Simulation summary

DFT (r2SCAN) gives the rubidium potassium silver fluoride RbKAgF6 (Cm, No. 8) an abs(C_Q) for K of 0.487 MHz, a position of the highest-frequency peak in the potassium NQR spectrum of 0.249 MHz, a zz component of the Ag electric-field-gradient tensor in its principal axis system of -18.2 ×10²¹ V/m² and an electric field gradient asymmetry η at the silver nucleus of 0.06.
DFT (r2SCAN) gives Ti2AuN (R-3m) a modulus of rigidity (G) of 100 GPa, a Young modulus of 255 GPa, a negative ratio of transverse to axial strain of 0.28, a density of 9.51 g/cm³, a B of 189 GPa and a universal elastic anisotropy index of 0.30.